Calculated properties

ωB97M-V/SMD//B3LYP-D4 predicts that Si-H bond oxidation of an edge Si(OH)-H on an H-terminated ten-silicon cage cluster representing Si(100), by aqueous H2O2 with HCl (nonconcerted oxidation, 3 additional explicit H₂O, 1 M preformed etchant complex) (remark: this method missed its lab check) has a ΔG_RC relative to isolated reactants (T = 25 °C) of 22.1 kJ/mol, a ΔG_TS1 referenced to the separate reactants (Si–O bond making and H transfer, T = 25 °C) of 42.2 kJ/mol, a Gibbs free energy of the first intermediate (adduct) relative to the separated reactants at 25 °C of 33.4 kJ/mol, a Gibbs free energy of the second intermediate (adduct) relative to the separated reactants at 25 °C of 42.3 kJ/mol, a Gibbs energy of the third transition state relative to the separated reactants (H-O forms, Si-H breaks, O-O breaks and 2 H transfers, 25 °C) of 110.9 kJ/mol and a Gibbs free energy of the product complex relative to the separated reactants at 25 °C of -430.4 kJ/mol.